Simulation summary

Crystal & Case & Theory & Remark & Distance from the attacked B to the leaving C [Å] & Distance from the attacked B to the molecule's O [Å] & Distance from the molecule's O to the transferred H [Å] & Distance from the leaving C to the transferred H [Å] \\
\hline
SiBCN glass (H atomic fraction 8%, model stoichiometry Si$_{28}$B$_{24}$N$_{54}$C$_{8}$H$_{10}$) & reaction B-C + H2O → B-OH + H-C of one molecule with one B-C bond, at one 1.61 Å bond picked as typical, with the attacked B bonded to 2 N and 1 C, and the leaving C to 1 B and 3 Si at angles of 102°, 110° and 132° to the bond, in the product & r²SCAN+rVV10 & the glass is a bond-switching model & 2.80 & 1.38 & 2.41 & 1.09 \\